Computed values

formula & space group & case & theory & remark & C$_{Q}$(¹⁷O) [MHz] & ∫(ρ↑ − ρ↓) dV over the atom's Voronoi cell [electrons] \\
\hline
ordered Hf$_{0.5}$Zr$_{0.5}$O$_{2}$ & Pc & defect pair of an O interstitial and a substitutional Si impurity at the Hf site, polar orthorhombic phase, Hf and Zr in alternate (001) planes, charge -1, spin 1/2, about C1 symmetry, nucleus: O with 2 Zr at 2.03 to 2.18 Å and 1 Hf at 2.12 Å, 4.57 Å from the atom with the most spin & r2SCAN on HSE06 geometries & this charge is never the stable one & 1.40 & 0.021 \\